DFT results

Compound & System & Method & Shortest Ga–N bond length [angstrom] & Longest Ga–N bond length [angstrom] & Ga(surface)-N(adsorbate) bond distance [angstrom] \\
\hline
pristine GaN (10-10) facet & surface Ga atom (bonded to 3 N, and to N of the adsorbate; level with the adsorbate-free surface's top heavy atom) beside intact adsorbed NH3, coverage 1.01 × 10¹⁴ cm⁻² & r2SCAN+rVV10 & 1.84 & 1.95 & 2.05 \\